DFT results

formula	symmetry	method	result
MgCu2Cs2Br6	C2/m	r2SCAN+rVV10	mean Bader charge (Cs) 0.86 e; mean Bader charge (Cu) 0.49 e; mean Bader charge (Mg) 1.71 e; mean Bader charge (Br) -0.73 e
Ru3NbTi2	P4/mmm	DFT (r2SCAN)	mean Bader charge (Ti) 1.45 e; mean Bader charge (Nb) 1.10 e; mean Bader charge (Ru) -1.34 e